Computed values

H-covered Si(001)-2×1 with unrebonded SB steps, reaction SiH4(g) + H* → SiH3* + H2(g) (exchange with a surface group; the molecule's Si atom gives one of its own H atoms to the leaving group, and takes the surface's) at a surface Si atom at a step's edge, 4.73 nm² cell
functional: RPBE//r2SCAN+rVV10
remark: not checked against measurements; a lower path may exist
activation barrier (from the adsorbed state): 2.24 eV
transition-state energy (relative to the separated reactants): 2.38 eV
reverse barrier (from the adsorbed products): 2.06 eV
overall barrier (largest rise from any state to a later one, desorption included): 2.38 eV

β-Si₃N₄(0001) with surface group densities of 6.0 nm⁻² (OH) and 6.0 nm⁻² (NH), reaction O-H* + Mo(C6H6)2 → O-Mo(C6H6)(C6H6·H)*, supercell area of 1.50 nm²
functional: HSE06-D3(BJ)//r2SCAN+rVV10
remark: r2SCAN+rVV10 missed its lab check on barriers; a lower path may exist; the slab has a lower form
activation barrier (from the adsorbed state): 1.66 eV

amorphous SiO₂ with 4.1 OH per 100 Å² of surface, reaction OH* + PhPO3H2 → C6H6O3P* + H2O (PhPO3H2 = phenylphosphonic acid), supercell area of 1.45 nm²
functional: rev-vdW-DF2//r2SCAN+rVV10
remark: r2SCAN+rVV10 missed its lab check on barriers; one patch of a glass that a learned potential made; the slab has a lower form
activation barrier (from the adsorbed state): 0.83 eV
transition-state energy (relative to the separated reactants): -0.75 eV